compound	space group	system	theory	result	expt.
indium telluride InTe	P6₃/mmc, #194	two-dimensional crystal, 1 layer	DFT (LDA)	electron affinity 3.87 eV	-
yttrium aluminum oxide YAlO₃	R-3c, #167	-	DFT-PBE	density 5.254 g/cm³; mean distance to the nearest neighbour 1.975 Å; lattice constant a 5.305 Å; lattice constant c 12.75 Å; mean distance from Y to its 12 nearest neighbours 2.652 Å	YAlO3 (perovskite, Pnma): density = 5.37 g/cm³ (single crystal)
GeSi₂C₂Sn	I-4m2, #119	(100) surface plane, 6.9 Å film	PET-MAD-S 1.6 (machine-learned potential)	surface energy 1.47 J/m²	-
KNaH2	P4/mmm	(110) surface, 7.7 Å film	DFT-HSE06	ionization potential 4.35 eV	-
ordered Ge₀.₅Si₀.₅O₂	P2₁/c, #14	-	HSE06@PBE	calculated band gap 4.96 eV	-
Ca₂NI	R-3m, #166	(11-20) surface plane, 7.5 Å film	HSE06@PBE	electron affinity 1.84 eV	-
ZnSnO3	C2/m	-	DFT-PBE	mean electron effective mass 0.25 electron masses	-
Ru₅Ni intermetallic	Pmn2₁, #31	-	PET-OMat-S (machine-learned potential)	shear modulus (Hill average) 150.2 GPa; Young's modulus (Hill average) 382.1 GPa; Poisson's ratio (Hill average) 0.272; longitudinal speed of sound in a polycrystal 6.405 km/s; transverse speed of sound in a polycrystal 3.586 km/s; elastic Debye temperature 500.8 K	-